Computed values

DFT (r2SCAN) gives TaRh4Al5 [No. 123] (substrate: TiN(001)) a misfit strain for the best simple lattice match to TiN(001) of 1.3 %, an in-plane strain for the best match to the TiN(001) substrate without symmetry breaking of 1.3 %, a lattice mismatch strain with TiN(001) for the best simple match that retains symmetry of 1.3 % and a smallest commensurate supercell area on TiN(001) with strain ≤ 2% of 9.00 Å².